DFT-r2SCAN predicts that CaBePu₂N₄ (space group Cmcm, No. 63) has a states at the Fermi level of 0.14 per eV per atom.
DFT-r2SCAN gives Sc₅Ir₄Ag (space group P4/mmm, No. 123) an interband ε2 (0.5 eV) of 61, an interband ε2 (0.75 eV) of 67, an interband ε2 (1 eV) of 67, an interband ε2 (1.25 eV) of 41, an interband ε2 (1.5 eV) of 25 and an interband ε2 (2 eV) of 12.
DFT-r2SCAN predicts that LaPdCuGa₂ (space group I-4m2, No. 119) has a formation energy of -0.64 eV/atom.
r2SCAN+rVV10 predicts that MnAu₂(CN)₈·8H₂O (space group P-1, No. 2) has an elastic constant (C11) of 19.5 GPa, an elastic constant (C12) of 11.6 GPa, an elastic constant (C13) of 15.5 GPa, an elastic constant (C22) of 23.4 GPa, an elastic constant (C23) of 16.6 GPa and an elastic constant (C33) of 66.9 GPa.
DFT-r2SCAN predicts that ScTiFeCo (space group F-43m, No. 216) has a plasma frequency of 3.79 eV, a rms Fermi velocity of 5.36 ×10⁵ m/s and a resistivity times mean free path of 18.5 ×10⁻¹⁶ Ω m².
DFT-r2SCAN gives MoGa2 (space group Cmcm) a mean Bader basin volume (Mo) of 16.5 Å³ and a mean Bader basin volume (Ga) of 14.4 Å³.
r2SCAN+rVV10 gives C8H5ClN2O2 (space group P21/c) an energy above hull of 342 meV/atom, a cohesive energy of 5.16 eV/atom and a density of 1.73 g/cm³.
DFT-r2SCAN predicts that GaMo₃S₆ (space group Imm2, No. 44) has a formation energy of -0.88 eV/atom.
r2SCAN+rVV10 gives Tb₆NiBr₁₀ (space group P-1, No. 2) (remark: 4f levels left out) an energy above hull of 0.0 meV/atom and a density of 5.84 g/cm³.
DFT-r2SCAN predicts that K₃Ca₂OsO₆ (space group C2/m, No. 12) has a formation energy of -2.10 eV/atom.
DFT-r2SCAN predicts that BaPd₂Cu₃ (space group P6/mmm, No. 191) has a unscreened plasma energy of free electrons of 4.79 eV, a plasmonic quality −ε1/ε2 at 633 nm of 0.22, a sunlight absorbed by an opaque piece of 44 %, a daylight through a 10 nm film of 33 %, a width of hyperbolic range of 0.00 eV and a mean interband ε2 from 800 to 2500 nm of 19.
DFT-r2SCAN predicts that Ho₈Rh₅C₁₂ (space group C2/m, No. 12) has an electrons per atom (filled shells, Ho 5d) of 1.9, a band centre from the Fermi level (filled shells, Ho 5d) of -3.63 eV, an electrons per atom (filled shells, Rh 4d) of 8.2, a band centre from the Fermi level (filled shells, Rh 4d) of -2.70 eV, an electrons per atom (filled shells, C 2p) of 3.1 and a band centre from the Fermi level (filled shells, C 2p) of -5.26 eV.